First-principles data

TiGeO₄ (space group #26)
functional: DD-r2SCANH
calculated band gap: 5.43 eV

TeSe₂ (space group #5)
functional: HSE06+D3
calculated band gap: 1.58 eV

Mn₂B₂Si (space group #65), (001) plane strained biaxially by -0.8%
functional: DFT-r2SCAN
calculated band gap: 0.00 eV

ordered GaAs₀.₅Sb₀.₅ (space group #166), at the lattice parameters of Al₂AsSb
functional: DFT-HSE06
calculated band gap: 0.00 eV
observed: unstrained GaAs0.5Sb0.5 (alloy, F-43m): band gap = 0.81 eV

F (space group #166), P = 3 GPa
functional: HSE06+D3
calculated band gap: 5.66 eV

TiRuC (space group Pmn21)
functional: DFT (LDA)
calculated band gap: 0.00 eV

CeNI (space group #129)
functional: HSE06+D3(BJ)
calculated band gap: 2.24 eV

ordered In₀.₅Ga₀.₅S₀.₅Te₀.₅ (space group #6)
functional: DFT-HSE06
calculated band gap: 1.38 eV